First-principles data

According to r2SCAN+rVV10, the (010) surface of osarsite (OsAsS) [P21/c] has a surface energy of 1.77 J/m².
According to DFT-r2SCAN, Rh9Er2B6 [P6/mmm] has a formation energy of -0.71 eV per atom.
According to revTPSS, FeMnB [Fmmm] has a magnetic moment of 0.99 μB per atom.
According to DFT-r2SCAN, Ruddlesden–Popper Zr2Ba3O7(001) has an adsorption energy of whole H2 in r2SCAN of -0.12 eV.
At the DFT-r2SCAN level, Bi7O5F11(010) [C2] shows a surface energy of 0.43 J/m².
According to DFT-HSE06, AgZn3GaS5 [P1] has a calculated band gap of 2.91 eV.
According to B3LYP, ScGa31O48 [R3] has a formation energy of -2.00 eV per atom.
At the DFT-r2SCAN level, Sc3TiO6 [Ia-3] shows a formation energy of -3.67 eV per atom.
According to DFT-r2SCAN, ScBi7Sb8O32 [C2] has a volume of 13.2 Å³ per atom.
According to DFT-r2SCAN, Co5Fe4 [I4/mmm] has a magnetic moment of 2.30 μB per atom.
According to the study of doping limits (r2SCAN+rVV10, against HSE06's band edges), Cd4SiSe6 [Cc] has a n-type doping limit below the conduction-band bottom of -0.31 eV and a p-type doping limit above the valence-band top of 0.35 eV.
According to HSE06, as a correction to r2SCAN+rVV10, the (010) surface of CsTbCdTe3 [Cmcm] (remark: 4f levels left out) has an ionisation energy by HSE06 of 3.08 eV and an electron affinity by HSE06 of 0.90 eV.
At the vdW-DF3-opt2 level, Ti3Te2 [I4/mmm] shows a density of 6.17 g/cm³, an energy above competing phases of 81 meV/atom and a states at Fermi level of 0.88 per eV per atom.
At the DFT-r2SCAN level, Ir5Fe3(021) [Cmmm] shows a surface energy of 2.79 J/m².
At the DFT-HSE06 level, ZrVO4 [P2/c] shows a largest atomic moment of 0.76 μB, a magnetisation of 0.00 T and a lead of parallel spins over the best other order of -2 meV per magnetic atom.
At the DFT-r2SCAN level, Pd13Ge2 [P-1] shows a shear modulus of 33 GPa and a Young's modulus of 92 GPa.
According to DFT-r2SCAN, AlNb4C3 MAX phase has a surface energy of the lowest termination of the easiest face of 2.11 J/m² and a work function of the lowest termination of the easiest face of 3.89 eV.
At the DFT-r2SCAN level, Cu3PtLa4 [Pmm2] shows a root-mean-square Fermi velocity of 3.66 10⁵ m/s, a plasma frequency along a of 3.41 eV, a plasma frequency along b of 3.89 eV and a plasma frequency along c of 2.83 eV.
At the DFT-HSE06 level, AlGa2InO6 [C2/c] shows a volume of 11.0 Å³ per atom.
At the G0W0@r2SCAN level, Cd3O2S [Cc] shows a calculated band gap by G0W0 of 1.12 eV.
At the DFT-r2SCAN level, Y12Re5C15 [P-62m] shows a formation energy of -0.51 eV per atom.
According to DFT-r2SCAN, YGe2 [Cmcm] has a magnetic moment of 0.00 μB per atom.
According to DFT-r2SCAN, Ca8Y7Bi8GaSe32 [Cm] has a shear modulus of 25 GPa and a Young's modulus of 62 GPa.
At the an independent-particle absorption spectrum (r2SCAN, shifted to HSE06's gap) level, BaTe3 [P-421m] (gap: HSE06, wavelength: 589, thickness: 500) shows a calculated height of the onset of absorption above the band gap of 0.21 eV, a refractive index at 589 nm of 4.24 and a birefringence at 589 nm of 0.428.